r²SCAN gives rhombohedral GaSiAsSe in R3m, rhombohedral a r2SCAN high-frequency relative permittivity of 8.44.
r²SCAN predicts that orthorhombic Be3GeS5 in C222_1, orthorhombic has a r2SCAN high-frequency relative permittivity of 5.54.
r²SCAN predicts that tetragonal palladium tin oxide (PdSn2O6) in P4_2/mnm, tetragonal has a r2SCAN high-frequency relative permittivity of 6.51.
r²SCAN predicts that MgBeSiO4 in Pnma has a r2SCAN high-frequency relative permittivity of 2.80.
r²SCAN predicts that c-BN has a r2SCAN high-frequency relative permittivity of 4.45. In experiments on it, the electronic permittivity is 4.5 (zincblende).
r²SCAN gives BeHfN2 in P3m1 a r2SCAN high-frequency relative permittivity of 6.92.
r²SCAN predicts that orthorhombic copper aluminum sulfide (CuAlS2) in Pmc2_1, orthorhombic has a r2SCAN high-frequency relative permittivity of 5.95.
r²SCAN gives orthorhombic GeIrSe in Pbca, orthorhombic a r2SCAN high-frequency relative permittivity of 16.25.
r²SCAN gives monoclinic ordered InGeSiAs0.25P0.75 in Cm, monoclinic a r2SCAN high-frequency relative permittivity of 12.13.
r²SCAN gives rhombohedral thallium lanthanum sulfide (Tl3LaS3) in R-3, rhombohedral a r2SCAN high-frequency relative permittivity of 6.99.
r²SCAN predicts that tetragonal bismuth scandium oxide (BiScO4) in P-42_1m, tetragonal has a r2SCAN high-frequency relative permittivity of 5.51.
r²SCAN predicts that orthorhombic ordered WTe0.5Se0.5S in Amm2, orthorhombic has a r2SCAN high-frequency relative permittivity of 11.61.
r²SCAN gives orthorhombic Al2MgSiP4 in Pmc2_1, orthorhombic a r2SCAN high-frequency relative permittivity of 7.57.
r²SCAN predicts that monoclinic Cd5MgCa2BaAsP5 in Cm, monoclinic has a r2SCAN high-frequency relative permittivity of 9.63.
r²SCAN gives triclinic cesium lanthanum indium iodide (CsLaIn4I8) in P1, triclinic a r2SCAN high-frequency relative permittivity of 5.68.
r²SCAN gives B6P in R-3m a r2SCAN high-frequency relative permittivity of 7.29.